Computed values

r2SCAN+U+rVV10 gives ScCrO2Br2 in Pmm2 an EFG V$_{zz}$ (Sc) of -3.14 ×10²¹ V/m², a scandium electric field gradient (EFG) asymmetry parameter of 0.45, a magnitude of the Sc quadrupole coupling constant of 16.7 MHz, a highest nuclear quadrupole resonance frequency of scandium of 3.51 MHz, an EFG V$_{zz}$ (Cr) of -2.65 ×10²¹ V/m² and a chromium electric field gradient (EFG) asymmetry parameter of 0.32.